First-principles data

Calculations on hexagonal Al$_3$Rh(11$\bar{2}$0) (#194) (6.4 Å thick layer) with HSE06 (remark: doubtful) yield a work function φ of 4.6 eV.
With r²SCAN+SOC, we obtain for the (100) surface of YPd2Si2 (I4/mmm) (10.2 Å film) a work function φ of 4.3 eV.
With r2SCAN, we obtain for a (100)-oriented film of Ir$_8$Mo (thickness ≈ 8 Å, indexed as {110} in the underlying cubic cell, Pd substituted for the outermost Ir) a work function φ of 4.6 eV.
With r2SCAN, we obtain for the (11-20) surface of Hf3NbN4 (R-3m) (7.9 Å film) a work function φ of 3.6 eV.